When the gas-phase ion-pair formation e⁻ + AsMe2(OiPr) → AsMe(OiPr)⁺ + CH3⁻ + e⁻ is calculated with ωB97M-V//ωB97X-D3(BJ) (remark: not checked against measurements), the thermodynamic threshold (T = 0 K) is 9.73 eV.

When the gas-phase dissociative ionization e⁻ + SiBr(NMe2)2 → Si(NMe2)2 + Br⁺ + 2 e⁻ is calculated with CCSD(T)//ωB97X-D3(BJ) (remark: not checked against measurements), the thermodynamic threshold (T = 0 K) is 13.82 eV.

When the gas-phase ion-pair formation e⁻ + Ru(CO)4(py) → Ru(CO)3(py)⁻ + CO⁺ + e⁻ (py: pyridine) is calculated with ωB97M-V//ωB97X-D3(BJ) (remark: not checked against measurements), the thermodynamic threshold (T = 0 K) is 14.46 eV.

When the gas-phase dissociative ionization e⁻ + IrCp(NCMe) → IrCp⁺ + MeCN + 2 e⁻ (NCMe: acetonitrile) is calculated with B2GP-PLYP-D3(BJ)//ωB97X-D3(BJ) (remark: not checked against measurements), the thermodynamic threshold (T = 0 K) is 9.61 eV.

We ran CCSD(T)//ωB97X-D3(BJ) on the gas-phase dissociative ionization e⁻ + Co(CO)(NO)(NCMe) → Co(CO)(NCMe) + NO⁺ + 2 e⁻ (NCMe: acetonitrile) (remark: not checked against measurements; some of this molecule's thresholds have a large triples correction; spin-contaminated) and found that its thermodynamic threshold (T = 0 K) is 10.84 eV.

We ran ωB97M-V//ωB97X-D3(BJ) on the gas-phase ion-pair formation e⁻ + Zr(OMe)4(OMe2) → Zr(OMe)4⁻ + Me2O⁺ + e⁻ (remark: not checked against measurements) and found that its thermodynamic threshold (T = 0 K) is 10.73 eV.

When the gas-phase dissociative ionization e⁻ + W(NtBu)(NMe2) → W(NtBu) + NMe2⁺ (rearranged) + 2 e⁻ is calculated with PBE0-D3(BJ)//ωB97X-D3(BJ) (remark: not checked against measurements; a ground state's spin is unsure), the thermodynamic threshold (T = 0 K) is 9.45 eV.

When the gas-phase dissociative ionization e⁻ + MnCp(CO)(CNMe) → MnCp(CO)⁺ + CNMe + 2 e⁻ (CNMe: methyl isocyanide) is calculated with PBE0-D3(BJ)//ωB97X-D3(BJ) (remark: not checked against measurements; a ground state's spin is unsure), the thermodynamic threshold (T = 0 K) is 7.34 eV.

We ran CCSD(T)//ωB97X-D3(BJ) on the gas-phase dissociative electron attachment e⁻ + GaMe3(OMe2) → GaMe2(OMe2)⁻ (as loosely held pieces) + CH3 (remark: not checked against measurements) and found that its thermodynamic threshold (T = 0 K) is 2.59 eV.

When the gas-phase dissociative ionization e⁻ + Te(OH)(OtBu) → Te(OtBu)⁺ + OH + 2 e⁻ is calculated with B2GP-PLYP-D3(BJ)//ωB97X-D3(BJ) (remark: not checked against measurements), the thermodynamic threshold (T = 0 K) is 10.66 eV.

We ran PBE0-D3(BJ)//ωB97X-D3(BJ) on the gas-phase ion-pair formation e⁻ + CrO2(OH)(OiPr) → CrO2(OH)⁻ + OiPr⁺ (rearranged) + e⁻ (remark: not checked against measurements; the double hybrid and the other functionals disagree) and found that its thermodynamic threshold (T = 0 K) is 5.94 eV.

When the gas-phase dissociative ionization e⁻ + W(CO)4(NMe3) → W(CO)4 + NMe3⁺ + 2 e⁻ is calculated with ωB97M-V//ωB97X-D3(BJ) (remark: not checked against measurements), the thermodynamic threshold (T = 0 K) is 9.45 eV.